DFT (PBEsol) gives Ba4SeS5 (#8) a frequency of the lowest Γ-point optical mode (negative values denote imaginary frequencies) of 42.08 cm⁻¹, a mean clamped-ion dielectric constant of 6.780 and a long-wavelength refractive index n_∞ averaged over polarisation directions of 2.604.